First-principles data

Calculations on MnSn(PO4)2 (P21/m) with HSE06 yield a formation energy of -2.14 eV/atom.